First-principles data

We ran PBE+D4 on Cd1 Te2 Zn1 in P3m1 (remark: doubtful: it includes the strain energy of another functional's geometry) and found that its formation energy is -0.36 eV/atom. When As3 Cs8 I4 Mg4 Sb1 in P1 is calculated with PET-OMAD-S (machine-learned potential), the formation energy is -0.86 eV/atom. When In3 N8 Sc4 Y1 in Pm is calculated with PBEsol, the formation energy is -1.18 eV/atom. When Ga4Al2Sb3N3 in Pm is calculated with PET-MAD-S 1.6 (machine-learned potential), the formation energy is -0.32 eV/atom. In experiments on CuCl (F-43m), the formation enthalpy is -31.4 kcal/mol (298 K). We ran PBE on zinc blende copper(I) chloride in F4̄3m and found that its formation energy is -0.41 eV/atom. When Cd3 S4 Te1 Zn2 in I4̄m2 is calculated with PET-OMat-S (machine-learned potential), the formation energy is -0.63 eV/atom. When Ga1 In3 Sb4 in P4̄3m is calculated with PET-OMAD-S (machine-learned potential), the formation energy is -0.08 eV/atom. Experiment gives ZnO (P63mc) a formation enthalpy of -348 kJ/mol (hexagonal, 293 K). We ran PBE on ZnO (zinc oxide) and found that its formation energy is -1.44 eV/atom. We ran PET-MAD-S 1.6 (machine-learned potential) on ZrSnS4 in Imma and found that its formation energy is -1.14 eV/atom. We ran SevenNet-l3i5 (machine-learned potential) on Na4SSe in P4/mmm and found that its formation energy is -1.08 eV/atom. We ran PBE on Ag1 Cu1 Ni4 Sn2 in P4/mmm and found that its formation energy is -0.09 eV/atom. When B1 C1 Si4 Ti12 in P6̄2m is calculated with LAK (remark: doubtful: it includes the strain energy of another functional's geometry), the formation energy is -0.65 eV/atom. We ran SevenNet-0 (machine-learned potential) on Cd1 Mg3 O4 in P3m1 and found that its formation energy is -2.22 eV/atom. When Ge1 Si3 Sn2 in P3m1 is calculated with PBE, the formation energy is 0.15 eV/atom. We ran PET-OMAD-S (machine-learned potential) on hexagonal perovskite cesium magnesium chloride and found that its formation energy is -2.03 eV/atom. We ran MACE-MPA-0 (machine-learned potential) on Al1 As2 Ga1 In3 P3 in Pm and found that its formation energy is -0.30 eV/atom.